First-principles data

AuHgCd (I4mm, tetragonal); r2SCAN+rVV10; mass density 14.17 g/cc; cohesion energy 2.03 eV/atom; density of states at the Fermi level 0.285 per eV per atom
TiNiH3 (Cmcm, orthorhombic); DFT (r2SCAN); mass density 5.36 g/cc; energy above the lowest-energy combination of other phases -11 meV per atom; cohesion energy 3.61 eV/atom; density of states at the Fermi level 0.32 per eV per atom
CaGe3Te4 (R3m, rhombohedral); r2SCAN+rVV10; mass density 5.44 g/cc; energy above the lowest-energy combination of other phases 52 meV per atom; cohesion energy 3.53 eV/atom
BeAlAsTe (Pmm2, orthorhombic); DFT (r2SCAN); mass density 4.33 g/cc; energy above the lowest-energy combination of other phases 69 meV per atom; cohesion energy 3.61 eV/atom
Ca3Ga4Al7 (C2/m, monoclinic); DFT (r2SCAN); mass density 3.58 g/cc; energy above the lowest-energy combination of other phases 35 meV per atom; cohesion energy 3.39 eV/atom; density of states at the Fermi level 0.24 per eV per atom
MnAg3 (Pm-3m, cubic); DFT (r2SCAN); mass density 9.19 g/cc; energy above the lowest-energy combination of other phases 69 meV per atom; cohesion energy 2.90 eV/atom; density of states at the Fermi level 0.39 per eV per atom
GeO (R3, rhombohedral); DFT (r2SCAN); mass density 4.86 g/cc; energy above the lowest-energy combination of other phases 184 meV per atom; cohesion energy 4.54 eV/atom
VW2Si6 (I4/mmm); DFT (r2SCAN); mass density 8.25 g/cc; energy above the lowest-energy combination of other phases 17 meV per atom; cohesion energy 5.75 eV/atom; density of states at the Fermi level 0.23 per eV per atom
CsCuSe4 (P212121); r2SCAN+rVV10; mass density 4.70 g/cc; energy above the lowest-energy combination of other phases 34 meV per atom; cohesion energy 3.10 eV/atom
KCoAs (P4/nmm, tetragonal); DFT (r2SCAN); mass density 3.55 g/cc; cohesion energy 3.14 eV/atom; density of states at the Fermi level 0.578 per eV per atom
ZrNBr (R-3m, rhombohedral); DFT (r2SCAN); mass density 5.27 g/cc; energy above the lowest-energy combination of other phases -183 meV per atom; cohesion energy 5.84 eV/atom
Au4Al3 (I4/mmm, tetragonal); DFT (r2SCAN); mass density 12.49 g/cc; energy above the lowest-energy combination of other phases 21 meV per atom; cohesion energy 3.85 eV/atom; density of states at the Fermi level 0.14 per eV per atom
SiTe2 (I4_1/acd, tetragonal); DFT (r2SCAN); mass density 4.34 g/cc; energy above the lowest-energy combination of other phases 13 meV per atom; cohesion energy 3.16 eV/atom [experiment: SiTe2 (CdI2 type, P-3m1): density 4.39 g/cm³ (pycnometry)]
Cs2RbBaBiZrTe3 (P2_1/c, monoclinic); DFT (r2SCAN); mass density 4.22 g/cc; cohesion energy 3.29 eV/atom
SrCa4Ir (C2/c, monoclinic); DFT (r2SCAN); mass density 3.10 g/cc; cohesion energy 3.03 eV/atom; density of states at the Fermi level 0.664 per eV per atom
PbSnS2 (P2_1/c, monoclinic); r2SCAN+rVV10; mass density 6.38 g/cc; energy above the lowest-energy combination of other phases -1 meV per atom; cohesion energy 3.78 eV/atom [experiment: PbSnS2 (teallite, Pnma): density 6.36 g/cm³ (measured on mineral)]
Be3V2O8 (R3, rhombohedral); DFT (r2SCAN); mass density 3.07 g/cc; energy above the lowest-energy combination of other phases 42 meV per atom; cohesion energy 6.01 eV/atom
BeSiSb2 (I-42d, tetragonal); DFT (r2SCAN); mass density 4.74 g/cc; energy above the lowest-energy combination of other phases 34 meV per atom; cohesion energy 3.36 eV/atom
Dy2Ir3Al (R-3m); DFT (r2SCAN); mass density 14.53 g/cc; energy above the lowest-energy combination of other phases -29 meV per atom; density of states at the Fermi level 0.45 per eV per atom
Ti5SnTe2 (I4/mcm); r2SCAN+rVV10; mass density 6.92 g/cc; energy above the lowest-energy combination of other phases 96 meV per atom; cohesion energy 4.62 eV/atom; density of states at the Fermi level 0.93 per eV per atom
Ni5BeGeSi (Amm2); DFT (r2SCAN); mass density 8.00 g/cc; cohesion energy 4.83 eV/atom; density of states at the Fermi level 0.544 per eV per atom
Sc2Ti3N4 (Immm); DFT (r2SCAN); mass density 4.72 g/cc; energy above the lowest-energy combination of other phases 70 meV per atom; cohesion energy 6.41 eV/atom; density of states at the Fermi level 0.41 per eV per atom
Ba7Ca2Mn5O20 (C2, monoclinic); r2SCAN+U; mass density 5.40 g/cc; energy above the lowest-energy combination of other phases -10 meV per atom
CdGa2SiN4 (Pmn2_1, orthorhombic); r2SCAN+rVV10; mass density 6.05 g/cc; energy above the lowest-energy combination of other phases 22 meV per atom; cohesion energy 4.66 eV/atom